Computed values

Formula	Symmetry	Case	Functional	Longitudinal (P-wave) modulus fed into AMSET [GPa]
BaAg4Se3	Cmcm	-	strained cells' stresses (r2SCAN+rVV10)	71
HgCd2Se2S	Cmc21	-	strained cells' stresses (r2SCAN+rVV10)	75
BiGa2S4	P4/nnc	-	strained cells' stresses (r2SCAN+rVV10)	58
InAlSb2	P-4m2	temperature: 600, carriers: electrons, doping: 19	strained cells' stresses (r2SCAN+rVV10)	87